{"formula": "InGaZnO4 (amorphous, 6.9 surface OH per nm²)", "case": "surface In atom (bonded to 4 O, and to Cl of the adsorbate; 1.3 Å below the adsorbate-free surface's top heavy atom) beside reacted HCl (split into Cl (on In) and H (on O)), at a coverage of 0.86/nm²", "xc": "HSE06 ΔSCF on r2SCAN+rVV10 geometries", "remark": "its lab check passed, but had no case like this; one small patch, and a learned potential made the glass; the surface is metastable, as it has a lower form; its calibration, in a metal, may not carry over; other products may be lower", "core-level In 3d5/2 binding energy (from the vacuum level of the adsorbate-free surface, calibrated to one measured line) [eV]": 449.73}